First-principles data

[PET-OMat-S (machine-learned potential)] PtAuSn8 [C222]: energy of formation = -0.19 eV/atom